At the PBE+D3(BJ) level, In3AlGa2S2Se4 [Cm] shows an average distance between Ga and its 4 nearest neighbours of 2.502 angstrom and an average distance between Al and its 4 nearest neighbours of 2.515 angstrom. According to PBE, LuGa3O6 [Cm] has an average distance between Ga and its 4 nearest neighbours of 1.930 angstrom. According to PBE, In4AlGaN6 [Cm] has an average distance between Ga and its 4 nearest neighbours of 1.999 angstrom and an average distance between Al and its 4 nearest neighbours of 1.947 angstrom. At the PBEsol level, ordered Al1.5Ga0.5O3 [Cm] shows an average distance between Ga and its 4 nearest neighbours of 1.957 angstrom and an average distance between Al and its 4 nearest neighbours of 1.818 angstrom. At the PBEsol level, In2AlGaP4 [Cm] shows an average distance between Ga and its 4 nearest neighbours of 2.383 angstrom and an average distance between Al and its 4 nearest neighbours of 2.396 angstrom. According to PBE, GaAlO3 [Cm] has an average distance between Ga and its 4 nearest neighbours of 1.919 angstrom. According to PBEsol, ordered In0.25Ga0.75P0.5Sb0.5 [Cm] has an average distance between Ga and its 4 nearest neighbours of 2.555 angstrom. At the r2SCAN level, ordered Sc0.375Ga0.25Al0.375N [Pm] shows an average distance between Ga and its 4 nearest neighbours of 1.976 angstrom. According to PBEsol, Au3AlGa2Te6 [Cm] has an average distance between Ga and its 4 nearest neighbours of 2.738 angstrom and an average distance between Al and its 4 nearest neighbours of 2.699 angstrom. At the PBE level, In4Ga2P3As3 [Cm] shows an average distance between Ga and its 4 nearest neighbours of 2.494 angstrom. According to PBE+D3(BJ), ordered In0.5Al0.375Ga0.125S0.375Se0.625 [Pm] has an average distance between Ga and its 4 nearest neighbours of 2.540 angstrom and an average distance between Al and its 4 nearest neighbours of 2.453 angstrom. According to PBE, InAl2Ga3N6 [Cm] has an average distance between Ga and its 4 nearest neighbours of 1.987 angstrom and an average distance between Al and its 4 nearest neighbours of 1.917 angstrom.